SrBaP₂F₁₀ in Imm2 was studied in DFT-r2SCAN, where its crystal density equals 3.565 g/cm³, its mean nearest-neighbour distance equals 1.923 Å, its cell parameter a equals 4.689 Å, its b equals 12.63 Å, its c equals 7.500 Å and its average distance from the P site to its 4 nearest neighbors equals 1.708 Å.